r²SCAN run on BaMg2Ag2 [I4/mmm] finished: volume = 27.4 Å³ per atom
r2SCAN+rVV10 run on La2AuTe4 [P21/m] finished: calculated band gap = 0.00 eV
r²SCAN run on PtAg2Au2 [P-1] finished: mean Bader charge (Pt) = -0.26 e, mean Bader charge (Ag) = 0.25 e, mean Bader charge (Au) = -0.12 e
r²SCAN run on Sr4Nb3O10(PO4) [P1, no. 1] finished: nearest neighbours (P–O) = 1.51 Å, nearest neighbours (Nb–O) = 1.81 Å, nearest neighbours (Sr–O) = 2.44 Å